rev-vdW-DF2//r²SCAN+rVV10 run on monolayer MoS2, after replacing 8.6 S per nm² by Cl, reaction S(surface) + 1/2 Cl2(g) → Cl(surface) + 1/2 S2(g), 1.40 nm² cell (remark: not checked against measurements; a rebuilt layer, which a real surface needn't reach) finished: integral reaction energy at this coverage, averaged from zero coverage = 1.21 eV
r²SCAN + Landauer transport run on (20-23) twin boundary of TaN with the WC structure (remark: this method missed its lab check on pure metals' clean boundaries; a lower structure may exist; sensitive to the cell, as the crystal has few channels; may not be converged) finished: specific resistance = 98.0 fΩ m², 1 − T̄ (T̄ = mean electron transmission probability) = 73.4 %, Landauer G/A = 0.007495 ×10¹⁵ S/m²
PBEsol on r²SCAN+rVV10 geometries run on anatase-phase TiO2 with 1 Ti replaced by Ga and 1 O replaced by Cl in a cell of 16 formula units, lowest in energy of the arrangements tried, cell shape and volume relaxed, space group P1, parent anatase cell axes with a ≤ b (remark: not checked against measurements) finished: a-axis Born effective charge averaged over the Ti atoms = 6.39 e, mean Born effective charge Z*bb of Ti = 6.25 e, average Born effective charge of Ti along the c axis = 5.58 e, a-axis Born effective charge averaged over the Ga atoms = 4.14 e, mean Born effective charge Z*bb of Ga = 3.58 e, average Born effective charge of Ga along the c axis = 3.24 e
ωB97M(2) with measured sublimation enthalpies run on molybdenum film growth reaction Mo(CH2CHCH2)4(g) + 24 N2O(g) → Mo(s) + 12 CO2(g) + 10 H2(g) + 24 N2(g) (remark: the same calculation in ωB97M-V missed its lab check) finished: 298 K reaction enthalpy = -72.31 eV
ωB97X-D3(BJ) (ωB97X-V for some structures) run on Ru(C6H6) + HI → RuH(C6H6)I (gas phase, oxidative addition) finished: activation entropy ΔS‡ at 298 K and 1 bar (triplet pathway, relative to isolated reactants) = -91.9 J/(mol K), ZPE(TS) − ZPE(separated reactants) for the triplet channel = 1.4 kJ mol⁻¹
r²SCAN+rVV10 run on a free-standing (111) film of 5 cation layers cut from monoclinic (P21/c) ZrO2, with 3 NH3 taken up on each face per 49 Å² cell (remark: not checked against measurements) finished: average bond length of 4-fold coordinated surface O = 2.21 Å, average Bader charge of 4-fold coordinated surface O = -1.36 e
r2SCAN run on tantalum disilicide (TaSi2) [No. 180], Ti substituting for Si, element-rich limits at μi = μi(pure element) or where a vacancy formation energy reaches zero, other compounds neglected (remark: not checked against measurements) finished: Ti impurity formation energy in the Ta-rich limit, referenced to bulk Ti = 0.17 eV, Ti impurity formation energy in the Si-rich limit, referenced to bulk Ti = 0.86 eV
LDA run on wurtzite AlN co-doped with Mg (16.7% of cation sites) and Si (16.7% of cation sites), zero external stress, random alloy modelled by one Al32Mg8Si8N48 SQS, no domain walls (remark: not checked against measurements) finished: stress-form piezoelectric constant (e33) = 1.58 C/m², stress-form piezoelectric constant (e31) = -0.64 C/m², stress-form piezoelectric constant (e15) = -0.36 C/m², clamped-film piezoelectric coefficient e31,f = -1.16 C/m²
HSE06 run on LaCo2B2 [No. 139], r²SCAN geometry finished: ρ₀λ product along a (constant mean free path approximation) = 17.7 ×10⁻¹⁶ Ω m², ρλ along the c axis at constant λ = 13.0 ×10⁻¹⁶ Ω m², ρλ product (constant mean free path, from the direction-averaged conductivity) = 15.8 ×10⁻¹⁶ Ω m²
r²SCAN+rVV10 run on amorphous Al2O3 with 7.2×10¹⁴ OH/cm², reaction O-H* + Ru(C6H6)(chd) → O-Ru(C6H6)(chd·H)* (Ru(C6H6)(chd) = (benzene)(1,3-cyclohexadiene)ruthenium), cell footprint 1.11 nm² (remark: one patch of a glass that a learned potential made; other bonds change too; the slab has a lower form) finished: product-state length of the newly formed H–C bond = 1.09 Å, product-state length of the newly formed Ru–O bond = 2.12 Å
RPBE//rev-vdW-DF2 run on reaction Ru(CH3NC(CH3)NCH2)(Me-amd)(CO)2* → Ru(Me-amd)(CO)2* + CH3NC(CH3)NCH2* on Ru(10-11), Me-amd: N,N'-dimethylacetamidinate (remark: this method puts whole depositions too far uphill) finished: energy change of the surface reaction, each species adsorbed on its own = -1.57 eV
rev-vdW-DF2 run on layer of OH adsorbed on the (001) face of beta-Mo2N terminated by both molybdenum and nitrogen, 1.08 nm² of surface per periodic cell finished: work function Φ at 0.9 nm⁻² = 4.18 eV, Bader net charge per adsorbed species (mean) at 0.9/nm² = -0.60 e, work function Φ at 3.7 nm⁻² = 4.47 eV, Bader net charge per adsorbed species (mean) at 3.7/nm² = -0.56 e, work function Φ at 5.6 nm⁻² = 4.59 eV, Bader net charge per adsorbed species (mean) at 5.6/nm² = -0.55 e
HSE06 run on V_O in TiN(111)/o-Hf0.5Zr0.5O2/TiN(111) with 5.6 excess O/nm², N = 6.3×10¹³ cm⁻², 1.3 Å from the electrode's outermost plane at interface 2, site with 3 Ti and 1 Zr bonds (remark: one site in one model; run without spin) finished: Bader electrons gained by the electrode from the defect = 0.82
r²SCAN on r²SCAN+rVV10 geometries run on α-cristobalite SiO2(101) with 4.9 single silanols per nm², adsorbed product of the step O-Hf(OMe)3* → O-HfH(OMe)2* + H2C=O (earlier: Hf(OMe)4 monomer binds at O-H and loses OMe as MeOH), coverage 0.61 per nm² (remark: the product may have lower forms) finished: vacuum level with the adsorbate relative to that of the adsorbate-free surface = -0.08 eV
B2GP-PLYP-D3(BJ)//ωB97X-D3(BJ) run on gaseous RuCl4, name: ruthenium tetrachloride (remark: not checked against measurements; a ground state's spin is unsure) finished: vertical ionization potential = 9.33 eV, adiabatic ionization energy (AIE) = 9.34 eV, adiabatic electron affinity Eea = 3.94 eV
r2SCAN run on amorphous InGaZnO4 (cooled at 3 K/ps), O atom (bonded to 1 In and 2 Ga; 2.91 Å from the defect) at interstitial H (charge -1; as H on metal; nearest metals Zn at 1.6 Å, Zn at 1.8 Å, Ga at 2.8 Å, Ga at 3.0 Å and In at 3.1 Å) (remark: not checked against measurements; a learned potential made the glass; usually not the lowest form at this charge; without the cell's charged background, about 0.2 eV higher per unit of positive charge; with the core hole its sign may differ) finished: initial-state oxygen 1s core-electron binding energy minus its mean value in the film without defects = 0.17 eV, initial-state O 1s core-level shift (CLS) from the same atom's binding energy in the pristine structure = -0.09 eV
a collision-limit estimate on PBE0-D3(BJ) run on the gas-phase reaction CoCl2(OMe2) → CoCl2 + Me2O (remark: not checked against measurements) finished: log₁₀ of the upper-bound high-pressure-limit rate coefficient in s⁻¹ at 200 °C = 8.1, log₁₀ of the upper-bound high-pressure-limit rate coefficient in s⁻¹ at 300 °C = 9.6, log₁₀ of the upper-bound high-pressure-limit rate coefficient in s⁻¹ at 400 °C = 10.6
HSE06 on r²SCAN geometries run on amorphous In-Ga oxide (In:Ga = 1:2), O atom (bonded to 2 In and 2 Ga; 3.77 Å from the defect) at interstitial H (charge +1; as a hydroxyl; nearest metals Ga at 2.4 Å, Ga at 2.4 Å, Ga at 2.7 Å, Ga at 2.8 Å and Ga at 3.0 Å) (remark: such values missed their lab check; a learned potential made the glass; includes a lasting rearrangement of the glass; the sign means little, as η is near 1) finished: ¹⁷O quadrupole coupling constant (C_Q) = -2.01 MHz
LDA run on Gd,Sc-codoped polar orthorhombic (Pca2_1) HfO2 with Gd on 3.12% and Sc on 3.12% of the cation sites and compensating vacancies on 1.56% of the O sites, cell and ions relaxed to zero stress, single Hf30GdScO63 SQS cell (remark: not checked against measurements) finished: arithmetic mean of the Voigt and Reuss bulk moduli = 232 GPa, polycrystalline shear modulus in the Hill approximation = 111 GPa
r²SCAN+rVV10//rev-vdW-DF2 run on the reaction CH3N(CH3)CHC(CH3)(O)O* → CH3N(CH)CH3* + CH3C(O)O* on Cu(111) (remark: the same calculation in rev-vdW-DF2 missed its lab check) finished: activation barrier relative to the adsorbed reactant = 0.61 eV
optB88-vdW//r²SCAN+rVV10 run on pristine TiN(100), reaction pyridine → C5H4N* + H* (by C-H scission, on the surface's metal atoms), cell footprint 1.16 nm² (remark: not checked against measurements; its electronic state is in doubt) finished: reaction energy from the separated reactants to the adsorbed products = -0.56 eV
harmonic transition-state theory on rev-vdW-DF2 run on reaction SiI2* → SiI* + I* on Si-terminated ZrSi2(021) (axes c < a < b) (remark: this method missed its lab check on barriers) finished: log10 of the forward rate coefficient in s⁻¹ at 200 °C = 12.9, log10 of the forward rate coefficient in s⁻¹ at 300 °C = 12.8, log10 of the forward rate coefficient in s⁻¹ at 400 °C = 12.7, lg(k_rev/s⁻¹) at 300 °C, site-normalised, unit coverages = 3.7, log₁₀ of the surface reaction probability per collision from the gas phase at 300 °C = 0.0
ωB97M-V//ωB97X-D3(BJ) run on the gas-phase dissociative ionization e⁻ + WO2Me → WO2 + CH3⁺ + 2 e⁻ (remark: not checked against measurements; spin-contaminated) finished: reaction threshold energy from thermochemistry at 0 K = 13.15 eV
scalar-relativistic PBE0 run on isolated K⁰–As⁰ atom pair, lowest electronic state found, relative to the separated-atom limit (remark: not checked against measurements) finished: E_int at R = 1.8 Å = 4.888 eV, E_int at R = 2 Å = 2.455 eV, E_int at R = 2.2 Å = 0.935 eV, E_int at R = 2.4 Å = -0.137 eV, E_int at R = 2.6 Å = -0.684 eV
LAK on r²SCAN geometries run on amorphous In-Ga-Zn oxide (In:Ga:Zn = 2:1:1), In atom (bonded to 5 O; 3.03 Å from the defect) at interstitial H (charge -1; as H on metal; nearest metals Zn at 1.7 Å, In at 1.9 Å, In at 2.6 Å, Zn at 2.7 Å and In at 3.0 Å) (remark: such values missed their lab check, which had only other elements; a learned potential made the glass; usually not the lowest form at this charge) finished: C_Q (e²qQ/h) of ¹¹⁵In = 205 MHz
r²SCAN-D4//PBE0-D3(BJ) run on gas-phase reaction ZrCl4 + HF → ZrFCl3 + HCl (remark: not checked against measurements; the reactants first form a complex; the barrier from the reactants' complex may be much higher) finished: one-step barrier height in enthalpy at 298 K with respect to the free reactants = -14.2 kJ mol⁻¹
transition-state theory on optB88-vdW//r²SCAN+rVV10 run on amorphous HfO2 with 6.7×10¹⁴ OH/cm², reaction O-H* + MoF6 → O-MoF5* + HF (with that O pulled off the surface), surface cell area 1.19 nm², p = 10 Pa (remark: r2SCAN+rVV10 missed its lab check on sticking probabilities; a higher saddle may lie on the way; a lower path may exist; includes a rearrangement of the surface; one patch of a glass that a learned potential made; other bonds change too; with estimated vibrations) finished: lg(r_net / s⁻¹) per site, competing pathways excluded, T = 150 °C = 1.9, lg(r_net / s⁻¹) per site, competing pathways excluded, T = 250 °C = 3.7, lg(r_net / s⁻¹) per site, competing pathways excluded, T = 350 °C = 4.1, lg(r_net / s⁻¹) per site, competing pathways excluded, T = 450 °C = 4.1
r2SCAN run on amorphous In2O3, In atom (bonded to 5 O; 3.95 Å from the defect) at an O vacancy holding two H (charge +2; as one H on metal and a hydroxyl; the missing O was bonded to 4 In; nearest metals In at 1.9 Å, In at 2.2 Å, In at 2.3 Å, In at 2.5 Å and In at 3.7 Å) (remark: such values missed their lab check, which had only other elements; a learned potential made the glass; the sign means little, as η is near 1) finished: C_Q (e²qQ/h) of ¹¹⁵In = 117 MHz, asymmetry parameter η of the electric field gradient tensor = 0.97
rev-vdW-DF2 run on OH/H-terminated Si(100)-(2×1) (one of each per dimer, all OH on the same side of the dimer row), band of the Hf-Cl stretch of Cl bonded to Hf (2 modes per cell) at the reacting site after the step O-H* + HfCl4 → O-HfCl3* + HCl, cell covering 1.2 square nanometres (remark: not checked against measurements; the product may have lower forms) finished: IIR per cell (E ⊥ surface) = 25 km/mol
PBE0-D3(BJ)//ωB97X-D3(BJ) run on the gas-phase dissociative electron attachment e⁻ + VO(OiPr) → VO⁻ + OiPr (remark: not checked against measurements) finished: reaction threshold energy from thermochemistry at 0 K = 2.87 eV
PBEsol on HSE06 geometries run on zincite (zinc oxide), Co substituting for Zn, charge +1, spin 2, about Cs symmetry, nucleus: Zn with 4 O at 1.96 to 2.03 Å, 3.23 Å from the atom with the most spin, mean of 2 alike (remark: not a gapped ground state in this method) finished: quadrupole coupling constant of ⁶⁷Zn = 9.99 MHz, ∫(ρ↑ − ρ↓) dV over the atom's Voronoi cell = 0.010 electrons
r²SCAN+rVV10 run on NH2/NH-terminated amorphous Si3N4 (4.3 NH2/nm², 4.3 NH/nm²), reaction N-H* + MoO2Cl2 → N-MoO2Cl* + HCl at a full inhibitor layer of benzoic acid (bound by PhCOOH + NH2* → C7H5O2* + NH3; 4.3 per nm²), less one molecule per cell,, cell footprint 1.16 nm² (remark: not checked against measurements; its edge-sharing tetrahedra may be unusually reactive; one patch of a glass that a learned potential made; the slab has a lower form) finished: reaction energy from the separated reactants to the adsorbed products = 0.27 eV, reaction energy including product desorption, relative to the separated reactants = 0.13 eV